{"formula": "AuCu3-type Tl3Y", "xc": "LDA (VWN)", "average electron speed at the Fermi level [10⁵ m/s]": 6.763}
{"formula": "In3Se2S", "case": "nanosheet", "xc": "r2SCAN meta-GGA", "remark": "doubtful", "direction-averaged hole mass m_h (harmonic mean) [m_e]": 3.638}
{"formula": "Al5ScN6", "sg": "C2/m", "case": "+2% uniaxial strain along [010], other dimensions held", "xc": "mBJ", "computed bandgap [eV]": 3.5}
{"formula": "ZnMg2CdS3Se", "sg": "Cm", "case": "+2.4% biaxial strain in the (001) plane, other dimensions held", "xc": "GLLB-SC", "direction-averaged hole mass m_h (harmonic mean) [m_e]": 0.627}
{"formula": "δ-WN", "xc": "r2SCAN meta-GGA", "mean density of states in a window of roughly ±0.2 eV centred on E_F [states/eV per atom]": 0.491, "average electron speed at the Fermi level [10⁵ m/s]": 7.315, "Voigt–Reuss–Hill shear modulus [GPa]": 181.2, "Young's modulus (Voigt–Reuss–Hill average) [GPa]": 472.4, "second-order elastic constant C11 [GPa]": 683.5, "second-order elastic constant C12 [GPa]": 196.3, "measured": "WN (phase not stated): Young's modulus = 390 GPa (single crystal)"}
{"formula": "GaAlSc2N4", "sg": "P3m1", "xc": "DFT (PBEsol)", "lattice parameter along the a axis [angstrom]": 3.343, "length of lattice vector c [angstrom]": 31.06, "crystallographic density D_x [g/cc]": 4.021, "⟨d_NN⟩ [angstrom]": 1.962}
{"formula": "In2Ga2AsBi3", "sg": "R3m", "xc": "DFT (PBE)", "ΔE_f [eV per atom]": 0.0}
{"formula": "TaCu", "sg": "Pm-3m", "case": "started as CsCl type", "xc": "DFT (PBEsol)", "remark": "doubtful: it includes the strain energy of another functional's geometry", "energy per atom referenced to the CuPt-type structure [meV/atom]": -85.28}
{"formula": "Al2AsSb", "sg": "R3m", "xc": "PET-MAD-S 1.6 (machine-learned potential)", "remark": "without LO-TO splitting", "highest-frequency Γ mode without LO–TO splitting [cm-1]": 351}
{"formula": "In4TeS3", "case": "nanosheet, +2% biaxial strain in its plane", "xc": "GLLB-SC", "computed bandgap [eV]": 2.8}
{"formula": "Ba3ZrTi2O9", "sg": "Pmm2", "xc": "r2SCAN meta-GGA", "electron effective mass m* [m_e]": 0.81}
{"formula": "GaInS2", "sg": "P-6m2", "xc": "rSCAN", "computed smallest direct gap [eV]": 1.385}